At the HSE06 + transition-state theory with r2SCAN prefactors level, interstitial H in amorphous In-Ga-Zn oxide (In:Ga:Zn = 2:3:1) (174-atom sample no. 1) (remark: a learned potential made the glass; the activation energy is too high, to judge by measurements) shows a log10 of the diffusion pre-exponential factor D$_{0}$ in cm²/s, charge state +1, 100 to 400 °C of -0.8.
According to r2SCAN, an O–O defect pair ($\mathrm{O_{i}}$–$\mathrm{O_{i}}$) in ferroelectric orthorhombic HfO$_{2}$ (charge +2, at a 3-fold site of O, C1 symmetry, local vibrational mode: the highest of 3, mainly a stretch of O-O) has a share of the mode's kinetic energy (on the O with the shortest nearest-neighbour distance of the defect's 3) of 0.55 and a mode kinetic energy fraction on O at 1.46 Å from the defect's O of 0.43.
At the rev-vdW-DF2 level, the elementary step SiH$_{3}$N(CH$_{3}$)$_{2}$* → SiH$_{2}$N(CH$_{3}$)$_{2}$* + H* on the Cp-precovered (4.0 per nm²) Si-terminated CoSi$_{2}$(111) surface (simulation cell of 1.49 nm² in the surface plane) (remark: this method missed its lab check on clean surfaces' barriers; the layer has a lower arrangement that the search missed; the saddle has no imaginary mode on a rigid slab; the layer rearranges into a higher form than its reference, and a lower one may exist; the clean surface was searched harder than the layer; it binds differently on the clean surface; the clean surface's cell may differ in width; the clean surface's value is doubtful) shows a difference in gas-referenced transition-state energy between the covered and clean surfaces (covered − clean) of 1.23 eV.
At the r2SCAN+rVV10 with HSE06 band edges level, Br replacing S in galena (PbS) [No. 225] (under the most favourable growth conditions for the dopant, Δμ_Br = -1.59 eV and Δμ_S = -1.34 eV relative to the elemental phases) (remark: not checked against measurements) shows a formation energy (charge +1, Fermi level at VBM) of -0.35 eV and a formation energy (E$_{F}$ = E$_{g}$/2) of 0.05 eV.
At the HSE06 level, a Si dangling bond (backed by three Si) with added H near the interface of HfO2/SiO2 on Si(001) (0.7 Å into the silicon from its lower (001) interface with SiO$_{2}$ (interface 4)) (remark: one site in one model) shows a total spin moment in charge state 0 of 0.00 μB.
At the PBEsol level, potassium- and Ta-codoped perovskite BaTiO$_{3}$ (1 K for Ba, 1 Ta for Ti, 8 f.u.) (single SQS, zero stress, space group Cm) (remark: not checked against measurements) shows a lowest zone-centre optical mode frequency (40-atom cell, LO–TO splitting neglected) of 96 cm^-1 and a maximum zone-center optical frequency ω$_{max}$ for the 40-atom cell excluding LO-TO splitting of 811 cm^-1.
At the HSE06 at r2SCAN's lattice level, a H–C defect pair ($\mathrm{H_{i}}$–$\mathrm{C_{B}}$) in zinc-blende BN (q = 0, C3v) shows a d(C–H) at the defect of 1.074 angstrom.
At the PBEsol ΔSCF on r2SCAN+rVV10 geometries level, a C atom (bonded to H and 2 C) of intact adsorbed acetylacetone (enol) on ZnO(10-10) (wurtzite), fluorinated, 11.9 F per square nanometre (surface coverage 0.75 nm⁻²) (remark: its lab check passed, but had no case like this; the surface is metastable, as it has a lower form; at best metastable, as a reacted form is lower; a bond of the surface opens) shows a C 1s binding energy (referenced to the vacuum level of the adsorbate-free surface, calibrated to one measured line) of 291.16 eV.
At the r2SCAN level, an O atom (bonded to 1 Ga and 3 Zn; 3.64 Å from the defect) at interstitial H (charge +1; as a hydroxyl; nearest metals Ga at 2.5 Å, Zn at 2.6 Å, Zn at 2.9 Å, Zn at 2.9 Å and Zn at 3.0 Å) in a-Ga-Zn-O (cation ratio Ga:Zn = 1:5) (remark: not checked against measurements; a learned potential made the glass; without the cell's charged background, about 0.2 eV higher per unit of positive charge; with the core hole its sign may differ) shows an O 1s XPS binding energy shift (initial-state approximation) referenced to the mean of all O sites in the defect-free film of 0.56 eV and an initial-state contribution to the O 1s binding energy shift, referenced to the same atom with no defect present of 0.34 eV.
At the r2SCAN on HSE06 geometries level, Nb replacing Si in 4H-SiC (4H polytype, charge 0, spin 1/2, on the quasi-cubic site of Si, about C1 symmetry, nucleus: Nb with 4 C at 2.02 to 2.12 Å, part of the defect and with the most spin) (remark: transition-metal guests' couplings missed their lab check; not fully relaxed; the orbital term is left out, and may be large; in a test radical the isotropic part was over 25% off the all-electron value) shows an anisotropic hyperfine constant b of ⁹³Nb (A∥ = a + 2b) of -61.5 MHz.
At the r2SCAN+rVV10 level, rs-AlN with 16.7 cation% Ca and 16.7 cation% Ge (fully relaxed, single Al$_{32}$Ca$_{8}$Ge$_{8}$N$_{48}$ SQS) shows an Al effective coordination number of 5.3, a mean bond length of aluminum atoms of 2.040 angstrom, a Ge effective coordination number of 4.6, a mean bond length of germanium atoms of 1.959 angstrom, a Ca effective coordination number of 5.8 and a mean bond length of calcium atoms of 2.287 angstrom.
At the r2SCAN level, vacancy-compensated La-doped Hf$_{0.5}$Zr$_{0.5}$O$_{2}$ in the antipolar Pbca structure, 12.5% La on cation sites, 3.12% V_O on O sites (0% biaxial strain relative to the polar phase's (001) plane, lowest-energy orientation for this phase, one Hf$_{14}$Zr$_{14}$La$_{4}$O$_{62}$ SQS cell) (remark: not checked against measurements) shows an energy relative to the polar orthorhombic Pca2_1 film of 4.5 meV per formula unit.